Calculated properties

r2SCAN+rVV10 predicts that HfTe6Cl6 in Pbcm has an electron mass (along c) of 0.65 m_e, an electron mass (along a) of 5.0 m_e and an electron mass (along b) of 6.0 m_e. r²SCAN gives La3CF5 in C2/c an electron mass (at 4° from c) of 1.6 m_e, an electron mass (at 4° from the normal to the bc plane) of 8.8 m_e and an electron mass (along b) of 11 m_e. r2SCAN+rVV10 predicts that C8H8CuF6N4Sb in P-1 has an electron mass (at 28° from a) of 20 m_e. r2SCAN+rVV10 predicts that 6R-PbI2 has an electron mass (in the ab plane) of 0.28 m_e and an electron mass (along c) of 2.5 m_e. r²SCAN gives TiBa5N4F2 in Amm2 an electron mass (along b) of 0.52 m_e, an electron mass (along a) of 1.2 m_e and an electron mass (along c) of 1.6 m_e. r2SCAN+U predicts that barium hafnium vanadium oxide (Ba3HfV2O9) in C2 has an electron mass (along b) of 1.0 m_e and an electron mass (at 20° from [101]) of 1.6 m_e. r²SCAN predicts that barium gold fluoride (Ba2AuF6) in Cmce has an electron mass (along b) of 2.0 m_e, an electron mass (along a) of 4.3 m_e and an electron mass (along c) of 9.2 m_e. r2SCAN+U predicts that MnZnSi2O6 in C2/c has an electron mass (at 14° from the normal to the ab plane) of 0.41 m_e, an electron mass (along b) of 0.48 m_e and an electron mass (at 14° from a) of 0.52 m_e. r2SCAN+U gives CaFeSiO4·H2O in Cc an electron mass (at 11° from [10−1]) of 0.71 m_e, an electron mass (along b) of 0.72 m_e and an electron mass (at 14° from [101]) of 0.79 m_e. r2SCAN+rVV10 predicts that C10H10F6N2Ti in Ibam has an electron mass (along b) of 4.5 m_e, an electron mass (along c) of 14 m_e and an electron mass (along a) of 15 m_e. r2SCAN+rVV10 predicts that potassium indium gallium chloride (KInGa2Cl8) in P-3m1 has an electron mass (in the ab plane) of 0.44 m_e and an electron mass (along c) of 3.8 m_e. r2SCAN+U gives TlFeO3 in Pnma an electron mass (along c) of 0.27 m_e, an electron mass (along a) of 0.28 m_e and an electron mass (along b) of 0.29 m_e. r²SCAN gives CsTaP2O8 in C2/m an electron mass (along b) of 0.69 m_e, an electron mass (along a) of 2.0 m_e and an electron mass (normal to the ab plane) of 28 m_e. r2SCAN+rVV10 predicts that potassium bismuth fluoride (K4BiF) in Cmcm has an electron mass (along c) of 0.17 m_e, an electron mass (along b) of 0.17 m_e and an electron mass (along a) of 0.18 m_e. r2SCAN+rVV10 predicts that C23H30O9 in P1 has an electron mass (along a) of 19 m_e. r²SCAN gives lanthanum copper titanium sulfide (La2CuTiS5) in Cmc21 an electron mass (along a) of 1.0 m_e, an electron mass (along c) of 2.2 m_e and an electron mass (along b) of 5.7 m_e. r2SCAN+rVV10 gives CuClF in Pmmn an electron mass (along a) of 11 m_e, an electron mass (along c) of 23 m_e and an electron mass (along b) of 32 m_e. r2SCAN+rVV10 predicts that SnAg2SeS2 in Cmc21 has an electron mass (along c) of 0.082 m_e, an electron mass (along b) of 0.12 m_e and an electron mass (along a) of 0.14 m_e. r2SCAN+rVV10 predicts that potassium sodium cadmium bromide (KNaCd2Br6) in R3 has an electron mass (in the ab plane) of 0.40 m_e and an electron mass (along c) of 0.31 m_e. r²SCAN gives Li2Dy2ZrS6 in C2/m an electron mass (at 3° from the normal to the ab plane) of 0.80 m_e and an electron mass (across that direction) of 0.55 m_e. r2SCAN+rVV10 predicts that C14H16CdN10O8 in P-1 has an electron mass (at 28° from a) of 2.1 m_e, an electron mass (at 23° from [1−1−1]) of 5.3 m_e and an electron mass (at 23° from [01−1]) of 19 m_e. r2SCAN+rVV10 predicts that rubidium thulium plutonium sulfide (Rb3Tm2PuS6) in C2/m has an electron mass (at 7° from a) of 9.2 m_e and an electron mass (along b) of 15 m_e. r²SCAN gives barium bismuth vanadium oxide (BaBiVO5) in P-1 an electron mass (at 17° from [111]) of 2.8 m_e, an electron mass (at 19° from b) of 2.9 m_e and an electron mass (at 18° from [1−1−1]) of 7.3 m_e. r2SCAN+rVV10 predicts that PtC10N2H8Cl4 in P-1 has an electron mass (at 2° from [10−1]) of 1.1 m_e, an electron mass (at 18° from [1−11]) of 2.1 m_e and an electron mass (at 13° from [110]) of 4.9 m_e.